r²SCAN+rVV10 with HSE06 band edges run on As2Te3(100) (C2/m)/Ca2Al2O5(110) (Ima2) interface finished: E_v(As2Te3) - E_v(Ca2Al2O5) = 0.18 eV, E_c(As2Te3) - E_c(Ca2Al2O5) = -4.44 eV